hybrid DFT (HSE06) gives a substitutional Pt impurity at the Si site in beta-trisilicon tetranitride (space group P6_3/m, No. 176) (charge -3, spin 1/2, about C1 symmetry, nucleus: N with 2 Si at 1.64 to 1.67 Å and 1 Pt at 2.00 Å, 2.0 Å from the atom with the most spin) an isotropic ¹⁴N hyperfine coupling a of 2.78 MHz, an axial ¹⁴N hyperfine coupling b (A∥ = a + 2b) of 1.71 MHz, a quadrupole coupling eQVzz/h of ¹⁴N of -1.89 MHz, a field-gradient asymmetry η of 0.39, a net spin on the atom (in its Voronoi cell) of 0.033 electrons and a net s spin on the atom (in its PAW sphere) of 0.001 electrons.

hybrid DFT (HSE06) gives a N vacancy in 2H-aluminium nitride (charge -2, spin 1/2, about Cs symmetry, nucleus: N with 4 Al at 1.86 to 1.95 Å, 3.51 Å from the atom with the most spin, mean of 2 alike) an isotropic ¹⁴N hyperfine coupling a of 27.0 MHz, an axial ¹⁴N hyperfine coupling b (A∥ = a + 2b) of 2.34 MHz, a quadrupole coupling eQVzz/h of ¹⁴N of -0.22 MHz, a field-gradient asymmetry η of 0.83, a net spin on the atom (in its Voronoi cell) of 0.057 electrons and a net s spin on the atom (in its PAW sphere) of 0.009 electrons.

hybrid DFT (HSE06) gives the F-F pair (F_i–F_i) in wurtzite gallium mononitride (charge -1, spin 1/2, about Cs symmetry, nucleus: N with 3 Ga at 1.90 to 1.96 Å, with the most spin) an isotropic ¹⁴N hyperfine coupling a of 32.3 MHz, an axial ¹⁴N hyperfine coupling b (A∥ = a + 2b) of 39.8 MHz, a quadrupole coupling eQVzz/h of ¹⁴N of 3.98 MHz, a field-gradient asymmetry η of 0.09, a net spin on the atom (in its Voronoi cell) of 0.808 electrons and a net s spin on the atom (in its PAW sphere) of 0.022 electrons.

hybrid DFT (HSE06) predicts that a vacancy of N next to a vacancy of Si in Si2N2O (space group Cmc21) (charge 0, spin 1/2, about C1 symmetry, nucleus: N with 2 Si at 1.71 to 1.72 Å, with the most spin) has an isotropic ¹⁴N hyperfine coupling a of 24.7 MHz, an axial ¹⁴N hyperfine coupling b (A∥ = a + 2b) of 39.3 MHz, a quadrupole coupling eQVzz/h of ¹⁴N of 5.43 MHz, a field-gradient asymmetry η of 0.39, a net spin on the atom (in its Voronoi cell) of 0.857 electrons and a net s spin on the atom (in its PAW sphere) of 0.019 electrons.